DFT results

Formula & Symmetry & Method & Result \\
\hline
O$_5$TiTl$_2$ & Pnma, #62 & HSE06 & calculated direct gap E$_g$^dir 1.92 eV; calculated band gap including spin-orbit coupling 1.91 eV; ρ 8.77 g/cm³; formation energy ΔE$_{cp}$ relative to the most competing phases -1 meV per atom \\
FeCo4Al3 & P4/mmm & r²SCAN & bulk modulus B 192 GPa \\
LaN$_4$PaTi$_2$ & Pmmn, #59 & r²SCAN & atomic volume 13.2 A^3/atom \\
Hg3CrO6 & R3m & r2SCAN+rVV10 & magnetic moment per atom 0.00 μB per atom \\